Simulation summary

Task: estimate the DFT-LDA result for a (112̄0) slab of rhombohedral YScSe₂ [R3m] (t_film = 7.6 Å) (remark: doubtful: it includes the strain energy of another functional's geometry).
Answer: E_surf 1.17 J/m^2